DFT results

orthorhombic HfGeTe$_{4}$(010) on a cubic magnesium selenide (100) substrate; r2SCAN+rVV10 with HSE06 band edges; valence offset (film less substrate) 0.649 eV; conduction offset (film less substrate) -1.24 eV
L12 VIr$_{3}$(110)/hexagonal aluminum nitride (11$\bar{2}$0) stack; r2SCAN+rVV10; shortest distance across 2.05 Å; interface dipole 0.264 eV
Fm-3m SrS(100) on F-43m GaP(110); r2SCAN+rVV10; work of separation 0.384 J/m²; shortest distance across 2.38 Å; interface dipole -1.12 eV
chalcopyrite CdSnP2 in I-42d; an estimate of the branch point (r2SCAN); height of the branch point above the valence-band top 0.31 eV
TbAl$_{2}$Ge$_{2}$ in P$\bar{3}$m1, no. 164, partner: Al(111), face: (0 0 1); r2SCAN+rVV10; work of adhesion to Al(111) by r2SCAN+rVV10 1.42 J/m²; wetting ratio with Al(111) by r2SCAN+rVV10 0.65; energy of the interface with Al(111) by r2SCAN+rVV10 0.64 J/m²
hexagonal vanadium aluminum carbide (0001)/hexagonal PtSb(10$\bar{1}$0) stack, lattice match 3; r2SCAN+rVV10; work of separation 3.27 J/m²; shortest distance across 2.51 Å; contact potential 0.223 eV
P4mm PbTiO3(100) on P-3m1 La2O2Se(01-11); r2SCAN+rVV10; work of separation 1.50 J/m²; shortest distance across 1.95 Å; interface dipole 0.474 eV
tantalum(110)/zirconium diselenide monolayer; r2SCAN+rVV10 (remark: the sheet didn't stay whole); unrelaxed work of separation 2.69 J/m²; spacing 2.15 Å; work function of the contact 4.92 eV; change of vacuum level on adding the sheet -0.206 eV
trigonal CaZn$_{2}$P$_{2}$(10$\bar{1}$1)/tetragonal Bi$_{2}$OS$_{2}$(001) stack; r2SCAN+rVV10; work of separation 0.663 J/m²; shortest distance across 2.62 Å; interface dipole 0.0248 eV
rhombohedral MgB$_{9}$N(0001)/rhombohedral iridium trifluoride (01$\bar{1}$2) stack; r2SCAN+rVV10; work of separation 2.29 J/m²; shortest distance across 1.64 Å; interface dipole -3.00 eV
SbSiTe₃ in R3̄; r2SCAN meta-GGA; strain at the best match to Si(111) that keeps its symmetry 6.2 %; strain at the best simple match to Si(111) that keeps its symmetry 6.2 %; strain at the best simple match to Si(111) 6.2 %
Fm-3m K2Se(110) on P21/c La2Si2O7(011); r2SCAN+rVV10 with HSE06 band edges; valence offset (film less substrate) 1.51 eV; conduction offset (film less substrate) -2.47 eV
tetragonal titanium trialuminide (101)/trirutile magnesium antimonate (100) stack; r2SCAN+rVV10; shortest distance across 1.77 Å; interface dipole -1.46 eV
cubic carbon(100)/hafnium oxide (010) (Pbca) stack, lattice match 2; r2SCAN+rVV10; work of separation 3.46 J/m²; shortest distance across 1.46 Å; interface dipole 1.79 eV
cubic carbon(100)/rock-salt lithium fluoride (100) stack; r2SCAN+rVV10; work of separation 0.386 J/m²; shortest distance across 2.44 Å
Pm-3m TbMg(100) on P63mc ZnS(10-10) [4H polytype]; r2SCAN+rVV10; shortest distance across 2.65 Å; interface dipole -1.17 eV